formula, space group, case, functional, "Q_Bader(H), q = +2 [e]", "Q_Bader(H), q = 0 [e]", "Q_Bader(H), q = -1 [e]"
Al8SbAs7, F-43m, "H on As's site, an ordered alloy, on the 24g site with 4 Al neighbours at a mean 2.47 Å", DFT (r2SCAN), -0.83, -0.82, -0.83